Calculations on a surface Ru atom (bonded to 2 H and 9 Ru, and to O of the adsorbate; 0.1 Å above the adsorbate-free surface's top heavy atom; one of 3 alike) beside reacted O3 (split into H2O2 (with H2 from the slab, on Ru) and O (on Ru)) on ruthenium (0001) bearing a complete H adlayer in the fcc positions (0.99 nm⁻² coverage) with r2SCAN+rVV10 (remark: other products may be lower) yield a shortest bond length Ru-H of 1.86 Å, a longest bond length Ru-H of 1.87 Å, a shortest bond length Ru-Ru of 2.58 Å, a longest bond length Ru-Ru of 2.76 Å and a bond length Ru-O (to the adsorbate) of 2.05 Å.